{"formula": "Sc5GaN6", "sg": "#12", "xc": "PBE", "remark": "doubtful: it includes the strain energy of another functional's geometry", "formation energy from the elements [eV atom⁻¹]": -1.59}
{"formula": "Ta2Nb3C5", "sg": "#12", "xc": "PBEsol", "formation energy from the elements [eV atom⁻¹]": -0.66}
{"formula": "γ′-Ni3Al", "sg": "Pm-3m", "expt.": "formation enthalpy -150.8 kJ/mol (α')", "xc": "PBEsol", "formation energy from the elements [eV atom⁻¹]": -0.45}
{"formula": "Na2ZnTaO4", "sg": "#187", "xc": "PBE", "formation energy from the elements [eV atom⁻¹]": -1.79}
{"formula": "TaNbS5", "sg": "Cm", "xc": "PBEsol", "formation energy from the elements [eV atom⁻¹]": -0.65}
{"formula": "GeSb2Te4", "sg": "#119", "expt.": "GeSb2Te4 (layered tetradymite-like, R-3m): formation enthalpy -79.14 kJ/mol, or -0.1172 eV/atom (298 K, silver-saturated, extrapolated from 455-505 K, EMF of galvanic cells)", "xc": "PBEsol", "formation energy from the elements [eV atom⁻¹]": -0.01}
{"formula": "Cd2Zn3S4Se", "sg": "#160", "xc": "SCAN", "remark": "doubtful: it includes the strain energy of another functional's geometry", "formation energy from the elements [eV atom⁻¹]": -0.81}
{"formula": "Ni3Ag3Sn2", "sg": "Pmm2", "xc": "MACE-MPA-0 (machine-learned potential)", "formation energy from the elements [eV atom⁻¹]": 0.04}